Compound; Symmetry; System; Theory; Volume [Å³/atom]
TiTa3Mo4; Cmm2, orthorhombic; under biaxial strain of -0.5% in the (010) plane; r2SCAN; 16.5
ordered MoS0.25Se1.75; Pm, monoclinic; uniaxial [100] strain of -2%; rVV10; 20.8
ScInAl2O6; R3, rhombohedral; under biaxial strain of -2% in the (11-20) plane; MACE-MPA-0 (machine-learned potential); 10.0
TaMoS3Se; P3m1, trigonal; -; rev-vdW-DF2; 19.4